Simulation summary

## Na3TaS4 (I-42m, tetragonal)
MACE-MPA-0 (machine-learned potential) results
remark: without LO-TO splitting
highest optical phonon frequency at Γ: 419 1/cm

## niccolite (NiAs)
PBEsol results
remark: without LO-TO splitting
highest optical phonon frequency at Γ: 298 1/cm

## In2BP2As (Cm)
PBEsol results
remark: without LO-TO splitting
highest optical phonon frequency at Γ: 674 1/cm

## V4Al23 (P6_3/mmc, hexagonal)
r2SCAN results
remark: without LO-TO splitting
highest optical phonon frequency at Γ: 428 1/cm

## ZrTiPt2Si2 (R3m)
PBEsol results
remark: without LO-TO splitting
highest optical phonon frequency at Γ: 333 1/cm

## Mg2Hg2SSe3 (R3m, rhombohedral)
PET-MAD-S 1.6 (machine-learned potential) results
remark: without LO-TO splitting
highest optical phonon frequency at Γ: 347 1/cm

## Ti2WAl2 (C2/m)
HSE06 results
remark: without LO-TO splitting
highest optical phonon frequency at Γ: 340 1/cm

## KLuTe2 (P6_3/mmc, hexagonal)
CAM-B3LYP+SOC results
remark: without LO-TO splitting
highest optical phonon frequency at Γ: 162 1/cm

## BeHg3S4 (P-43m)
PBEsol results
remark: without LO-TO splitting
highest optical phonon frequency at Γ: 480 1/cm

## Ba3CaHf2O8 (P-3m1, trigonal)
MACE-MPA-0 (machine-learned potential) results
remark: without LO-TO splitting
highest optical phonon frequency at Γ: 770 1/cm

## Pt10AlGaAs2 (I4/mmm, tetragonal)
HSEsol results
remark: without LO-TO splitting
highest optical phonon frequency at Γ: 261 1/cm

## Sn3Ti3CoSeS (P-6, hexagonal)
MACE-MPA-0 (machine-learned potential) results
remark: without LO-TO splitting
highest optical phonon frequency at Γ: 256 1/cm

## MgTlO6Br (P312, trigonal)
SevenNet-0 (machine-learned potential) results
remark: without LO-TO splitting
highest optical phonon frequency at Γ: 581 1/cm

## CdAu5P (P4/mmm)
PET-OMat-S (machine-learned potential) results
remark: without LO-TO splitting
highest optical phonon frequency at Γ: 170 1/cm

## ScNaSnS4 (Imma, orthorhombic)
PBEsol results
remark: without LO-TO splitting
highest optical phonon frequency at Γ: 335 1/cm

## Ti3Co4Cu (R-3m, rhombohedral)
PET-OMat-S (machine-learned potential) results
remark: without LO-TO splitting
highest optical phonon frequency at Γ: 288 1/cm

## Ta2S5 (Cmmm, orthorhombic)
SevenNet-l3i5 (machine-learned potential) results
remark: without LO-TO splitting
highest optical phonon frequency at Γ: 376 1/cm

## β-GeS2
rVV10 results
remark: without LO-TO splitting
highest optical phonon frequency at Γ: 423 1/cm

## cotunnite (PbCl2) (Pnma, orthorhombic), applied [010]–[100] shear of +1.5%
PBEsol results
remark: without LO-TO splitting
highest optical phonon frequency at Γ: 220 1/cm

## CoPtAs (F-43m, cubic)
PET-OMat-S (machine-learned potential) results
remark: without LO-TO splitting
highest optical phonon frequency at Γ: 218 1/cm

## Nb2MoNi (Fm-3m, cubic)
BEEF-vdW results
remark: without LO-TO splitting
highest optical phonon frequency at Γ: 220 1/cm

## SnSi7 (P-4m2, tetragonal)
r2SCAN results
remark: without LO-TO splitting
highest optical phonon frequency at Γ: 494 1/cm

## Zr3TaGa2 (P-3m1, trigonal)
PET-OMat-S (machine-learned potential) results
remark: without LO-TO splitting
highest optical phonon frequency at Γ: 221 1/cm

## C10H12N2O8S2 (P-1, triclinic), under 1.5 GPa pressure
PET-OMAD-S+D3(BJ) (machine-learned potential) results
remark: without LO-TO splitting
highest optical phonon frequency at Γ: 3175 1/cm